Simulation summary

1. Zr6FeSe2 [P-62m, No. 189]: rVV10 near-Fermi-level density of states (DOS, window half-width ≈ 0.4 eV) 0.842 states/eV per atom
2. Zr2Ti2IrCu [P4/mmm, No. 123], 1:1 superlattice: HISS near-Fermi-level density of states (DOS, window half-width ≈ 0.4 eV) 0.370 states/eV per atom
3. ZnCoPd6 [P-6m2, No. 187], 1:1 superlattice: optPBE-vdW near-Fermi-level density of states (DOS, window half-width ≈ 0.4 eV) 1.168 states/eV per atom, DOS spin polarization near E_F -39.04 %, largest on-site spin moment 1.980 Bohr magnetons
4. half-Heusler TmPdSb: LDA near-Fermi-level density of states (DOS, window half-width ≈ 0.4 eV) 3.345 states/eV per atom, DOS spin polarization near E_F -85.13 %, largest on-site spin moment 1.449 Bohr magnetons
5. CoIrAl2 [P4/mmm], 1 + 1 superlattice: PBEsol (remark: doubtful: the average over energy may be far from the value at the Fermi level itself, and can even change the other way) near-Fermi-level density of states (DOS, window half-width ≈ 0.4 eV) 0.335 states/eV per atom
6. NbMoS4 [R3m], 2 + 2 superlattice: rVV10 near-Fermi-level density of states (DOS, window half-width ≈ 0.4 eV) 0.381 states/eV per atom
7. L10 NiFe [P4/mmm]: PBEsol near-Fermi-level density of states (DOS, window half-width ≈ 0.4 eV) 0.832 states/eV per atom, DOS spin polarization near E_F -20.96 %, VRH shear modulus G 103.6 GPa, Hill-averaged Young's modulus 266.2 GPa, C11 390.6 GPa, C12 43.65 GPa
8. CuAl2-type dimolybdenum boride: rMGGAC near-Fermi-level density of states (DOS, window half-width ≈ 0.4 eV) 0.597 states/eV per atom
9. D022 NbPd3: WC near-Fermi-level density of states (DOS, window half-width ≈ 0.4 eV) 0.512 states/eV per atom
10. NiSnBi2 [P3m1, No. 156]: rSCAN near-Fermi-level density of states (DOS, window half-width ≈ 0.4 eV) 0.597 states/eV per atom
11. Fe4PtNi [P6/mmm]: PBEsol near-Fermi-level density of states (DOS, window half-width ≈ 0.4 eV) 1.224 states/eV per atom, DOS spin polarization near E_F 24.52 %, largest on-site spin moment 1.833 Bohr magnetons, atomic orbital magnetic moment (most magnetic element) 0.045 Bohr magnetons
12. Al4N2PAs [Amm2, No. 38]: r²SCAN+rVV10 near-Fermi-level density of states (DOS, window half-width ≈ 0.4 eV) 0.101 states/eV per atom
13. HfZrNi2Au2Si4 [P-4m2, No. 115], 2:2 superlattice: r2SCAN near-Fermi-level density of states (DOS, window half-width ≈ 0.4 eV) 0.350 states/eV per atom
14. Hf2Sn2S2Se5Te [P3m1, No. 156], 2:2 superlattice: HSE06+D3(BJ) near-Fermi-level density of states (DOS, window half-width ≈ 0.4 eV) 0.081 states/eV per atom
15. Hf4Ir3Rh3 [Cmme, No. 67], 2:2 superlattice: TM near-Fermi-level density of states (DOS, window half-width ≈ 0.4 eV) 0.677 states/eV per atom
16. Zr2SnPt [Amm2, No. 38], 1:1 superlattice: LDA near-Fermi-level density of states (DOS, window half-width ≈ 0.4 eV) 0.953 states/eV per atom